Calculated properties

## TaWRu4Ir2 [No. 12]
r²SCAN results
V/N: 14.4 Å^3/atom

## AlN [F-43m], +3.6% shear strain between [001] and [110]
HSE06+BSE results
refractive index at λ = 589 nm from the Bethe–Salpeter equation: 2.277
experiment: unstrained AlN (P63mc): refractive index 2.11 (at 1550 nm, 300 K)